Simulation summary

tetragonal LaFeRuGe₂ (#119), neutral Ru vacancy, relative to the pure elements, supercell of 25 atoms | r²SCAN (remark: doubtful: the cells may be in different spin or electronic states, so their differences needn't come from the stated change) | energy of formation -0.28 eV
V2CS (R-3m), neutral V vacancy, 28-atom cell, from the pure elements | r²SCAN+D3(BJ) | energy of formation 2.38 eV
Hf3Cu4Si4 (C2/m), neutral Cu-on-Hf antisite (6-fold site), 33-atom cell, from the pure elements | HSE (remark: doubtful: it includes the strain energy of another functional's geometry) | energy of formation 2.69 eV
Mg₃Al₂Si₃O₁₂ garnet, neutral Al on the Si site, relative to the pure elements, supercell of 80 atoms | HSE (remark: doubtful: it includes the strain energy of another functional's geometry) | energy of formation 3.49 eV
GaS (C2/m), neutral Ga vacancy (site 1 of 3), 36-atom cell, S-rich | PET-OMat-S+D3(BJ) (machine-learned potential) | energy of formation 1.40 eV
tetragonal Sr₂CuNi₃Sb₄ (#115), neutral Ni vacancy (5-fold site), relative to the pure elements, supercell of 30 atoms | HSE (remark: doubtful: it includes the strain energy of another functional's geometry) | energy of formation 0.64 eV
rhombohedral GaAl₃As₂Sb₂ (#160), neutral Ga on the Sb site (next to 3 Al and 1 Ga), relative to the pure elements, supercell of 32 atoms | PET-OMat-S (machine-learned potential) | energy of formation 1.47 eV
Cd6S5Se (C2), neutral S vacancy (site 1 of 3), 36-atom cell, from the pure elements | r²SCAN | energy of formation 3.03 eV